DFT results

O_i at the θ-CuAl2 (112)[1-10] STGB, boundary loaded with 1.21 solute atoms per nm² by PBEsol + Landauer transport (remark: the same calculation in r2SCAN missed its lab check on pure metals' clean boundaries; may include another fault beside the boundary; a lower structure may exist; may not be converged) → specific resistance added to the clean boundary's 0.122 fΩ m², specific resistance 0.637 fΩ m², mean electron reflection probability 39.6 %, Landauer conductance per area 0.6211 ×10¹⁵ S/m²
La,Ta-codoped polar orthorhombic ZrO2 (Pca2₁) with 3.12% La and 3.12% Ta on the cation sites, fully relaxed, single Zr30LaTaO64 SQS by PBEsol → mean static permittivity (at fixed strain) 27.3, static permittivity along the long axis a (at fixed strain) 23.3, static permittivity along b (at fixed strain) 30.1, static permittivity along the polar axis c (at fixed strain) 28.6
AlN in the flat-layer P6_3/mmc-type hexagonal structure (planarity imposed), 16.7% of cation sites occupied by In, Al40In8N48 SQS supercell, one configuration, coherent with wurtzite (0001) at 0% biaxial strain by r2SCAN+rVV10 → mean Bader charge of Al 2.52 e, mean Bader charge of In 1.64 e, mean Bader charge of N -2.37 e
the gas-phase dissociation Pt(CO)⁺ → Pt⁺ + CO by ωB97M-V//ωB97X-D3(BJ) (remark: not checked against measurements; unsure, as CCSD(T) disagrees; includes a large, rough spin-orbit shift) → dissociation energy at 0 K 2.31 eV
tetragonal polymorph of ZrO2 (P42/nmc) with titanium replacing 9.38% of the host cations, fully relaxed, single Zr29Ti3O64 SQS by HSE06 on r2SCAN+rVV10 geometries (remark: not checked against measurements) → calculated band gap (counting any defect levels) 5.1 eV
polar orthorhombic (Pca21) ZrO2 with La on 6.25% of the cation sites, Al on 6.25% of the cation sites and compensating vacancies on 3.12% of the O sites, stress-free, one quasi-random Zr28La2Al2O62 cell by r2SCAN+rVV10 (remark: not checked against measurements; the polar phase is strongly distorted) → calculated band gap (counting any defect levels) 4.1 eV
bixbyite In2O3 [Ia-3, no. 206], Zr_In defect, 1 × 10²⁰ cm⁻³ defects in the +1 charge state on C2 indium sites, excluding phonon scattering by free carriers by HSE06 (partly with r2SCAN force constants) + T-matrix and Boltzmann transport (remark: the same calculation in r2SCAN missed its lab check on dopants that give free carriers; the defect's scattering is probably a little low) → lattice thermal conductivity at 300 K (with only the defect's force-constant change) 12.5 W/(m K)
zinc- and silicon-codoped wurtzite AlN, with 16.7% and 16.7% of cation sites occupied, respectively, (0001) film, equibiaxial strain 0%, one SQS realization (Al32Zn8Si8N48), single polarization domain by r²SCAN (remark: the same calculation in r2SCAN+rVV10 missed its lab check) → piezoelectric constant d33,f of a clamped film (along its normal) 2.95 pm/V
hexagonal close-packed Ru, vacancy-assisted diffusion of substitutional Mg on Ru sites, path: the lowest for long-range travel by PBEsol (remark: a rival form or path lies close; this method missed its lab check) → lowest principal value of the saddle's elastic dipole less the ground state's orientation average (positive if it expands the crystal) -1.8 eV, middle principal value of the saddle's elastic dipole less the ground state's orientation average (positive if it expands the crystal) -0.9 eV, highest principal value of the saddle's elastic dipole less the ground state's orientation average (positive if it expands the crystal) 12.3 eV
the aqueous equilibrium [GeF4(OH)(H2O)]⁻ + HF ⇌ [GeF5(H2O)]⁻ + H2O by ωB97M-V/SMD//B3LYP-D4 with 12 explicit outer waters (remark: not checked against measurements, and ωB97M-V/SMD's mean absolute error on binding constants is 1.8 log units) → log10 of the equilibrium constant at 25 °C 4.0, standard Gibbs energy of reaction at 25 °C -22.9 kJ/mol
amorphous InGaZnO4 with one O atom replaced by F, O site with Ga–O = 1.92 Å and Zn–O = 1.94, 1.99, 2.06 Å before defect formation by DD-PBE0 (remark: a learned potential made the glass; not checked against measurements; one site in one model) → transition level below conduction band (+1/-1) -0.39 eV
the 180° domain wall on (11-20) in wurtzite MgSe, the armchair inversion boundary by r2SCAN+rVV10 (remark: this method missed its lab check) → expansion across the wall 9 pm
(31-40)-plane 180° domain wall of wz-GaN, IDB* wall with one kink per 3.5 unit cells, moving by kink propagation, -4% biaxial strain in the basal plane by r2SCAN+rVV10 (remark: not checked against measurements) → wall energy 476.5 mJ/m², barrier for the whole wall to move one step 219.1 mJ/m², field that removes the barrier for the whole wall to move at 0 K 35 MV/cm, change in polarization across the wall 304.4 μC/cm²
a-SiO2 with CH3 bonded to surface Si at 4.1 groups/nm², O atom (in CH2O2; bonded to H and C) of reacted HCOOH (turned into C2H5O2 (with CH3 from the slab, on Si)), adsorbed at a surface density of 0.69 × 10¹⁴ per cm² by HSE06 ΔSCF on r2SCAN+rVV10 geometries (remark: its lab check passed, but had no case like this; one small patch, and a learned potential made the glass; other products may be lower) → core-level O 1s binding energy (from the vacuum level of the adsorbate-free surface, calibrated to one measured line) 538.17 eV, core-level O 1s binding-energy shift (relative to the substrate's own line) 0.89 eV
anatase modification of TiO2, (101)-oriented film under -2% biaxial strain, space group C2/m, axes of the ideal anatase cell by r2SCAN+rVV10 (remark: not checked against measurements) → lattice constant a 3.818 Å, lattice constant b 3.699 Å, lattice constant c 9.436 Å, volume per formula unit 33.30 Å³, largest deviation of a cell angle from 90° 2.2 degrees
amorphous multicomponent oxide with In, Ga and Zn cations in a mole ratio of 10:1:1, In atom (neighbours O at 2.09, 2.13, 2.15, 2.23 and 2.27 Å; H at 1.98 Å; nearest metal In at 3.12 Å; 1.98 Å from the defect) at interstitial H (charge -1; as H on metal; nearest metals In at 2.0 Å, In at 2.0 Å, In at 2.5 Å, In at 3.0 Å and Zn at 3.1 Å) by HSE06 ΔSCF on r2SCAN geometries (remark: not checked against measurements; a learned potential made the glass; usually not the lowest form at this charge; without the cell's charged background, about 0.2 eV higher per unit of positive charge) → core-level In 3d binding-energy shift (relative to its element's mean in the defect-free film) -0.42 eV
Al2Lu [Fd-3m, no. 227], O_i defect by r²SCAN → relaxation volume (192-site supercell) 7.8 Å³, distance from the defect atom to the nearest Al atom 1.84 Å, Bader charge of the O defect atom -1.73 e
hydroxylated monoclinic HfO2(-111), with 2.3 terminal OH and 2.3 bridging OH per nm², surface Hf atom (bonded to 6 O, and to O of the adsorbate; 1.6 Å below the adsorbate-free surface's top heavy atom) beside intact adsorbed (3-aminopropyl)triethoxysilane, coverage 0.76 per nm² by r2SCAN ΔSCF on r2SCAN+rVV10 geometries (remark: its lab check passed, but had no case like this; partly dissociated, with a bond stretched by over 18%; its calibration, in a metal, may not carry over; a bond of the surface opens; less sure for a transition metal in a compound) → core-level Hf 4f7/2 binding energy (from the vacuum level of the adsorbate-free surface, calibrated to one measured line) 21.18 eV
gas-phase reaction InMe2Cl + H2O → InMeCl(OH) + CH4 by PBE0-D3(BJ) (remark: not checked against measurements; the barrier from the reactants' complex may be much higher) → activation enthalpy at 298 K (one step, from separated reactants) 52.1 kJ/mol, activation entropy at 298 K and 1 bar (one step, from separated reactants) -138 J/(mol K)
an O vacancy near the interface of amorphous SiO2 on amorphous InGaZnO4 (model 2), 1.3 Å into the amorphous InGaZnO4 from interface 2, total charge 0, reaction: the O vacancy + H2 → 2 H on its cations by HSE06 (remark: one path at one site in one model; an end point may not be fully relaxed; more than one step, with one saddle converged; not checked against measurements) → energy of the transition state relative to the neutral site alone and H2 in the gas 1.77 eV
NH2/NH-terminated amorphous Si3N4 (4.3 NH2/nm², 4.3 NH/nm²), (cyclopentadienyl)trimethoxohafnium adsorbed on a full inhibitor layer of acetic acid (bound by AcOH + NH2* → C2H3O2* + NH3; 4.3 per nm²), less one molecule per cell,, 1.16 nm² periodic slab model by ωB97M-V//r2SCAN+rVV10 (remark: not checked against measurements; one patch of a glass that a learned potential made; the slab has a lower form) → molecular adsorption energy (negative if bound) -1.14 eV
adsorbed CCCHCO on Co(0001) by RPBE//rev-vdW-DF2 (remark: the same calculation in rev-vdW-DF2 missed its lab check) → formation energy (against CH4(g), H2O(g) and H2(g)) 7.35 eV
gas-phase reaction cyclo[CHCHCHCHCHCHCHCH] → cyclo[CCHCHCHCHCHCHCH] + H by a collision-limit estimate on r2SCAN-D4//PBE0-D3(BJ) with Lindemann falloff (remark: not checked against measurements) → log10 of an upper bound on the rate constant in s⁻¹ (300 °C, in 100 Pa of N2) -15.7
LuAgPb [P-62m, no. 189], after r2SCAN structural relaxation by r2SCAN with spin–orbit coupling → ballistic conductance per area (across the (0001) plane) 0.0972 ×10¹⁵ S/m², ballistic conductance per area (across the (10-10) plane) 0.0604 ×10¹⁵ S/m², ballistic conductance per area (across the (11-20) plane) 0.0592 ×10¹⁵ S/m², ballistic conductance per area (across the (10-11) plane) 0.0903 ×10¹⁵ S/m²